{"compound": "Ba5Sb2O2", "space_group": "No. 123", "method": "DFT-r2SCAN", "formation energy [eV atom⁻¹]": -1.97}
{"compound": "Mn3In3SnSbO12", "space_group": "No. 146", "method": "r²SCAN+U", "formation energy [eV atom⁻¹]": -1.93}